DFT results

Crystal; Case; Method; Remark; ⁶⁷Zn NMR quadrupolar coupling parameter C_Q [MHz]; Quadrupolar asymmetry parameter ηQ
low-density amorphous InGaZnO4 (4.75 g/cm³); Zn atom (bonded to 4 O at 1.93 to 2.10 Å), melt-quench model no. 4, without defects; DFT (r2SCAN); "such values missed their lab check; a learned potential made the glass; the sign means little, as η is near 1"; 25.6; 0.94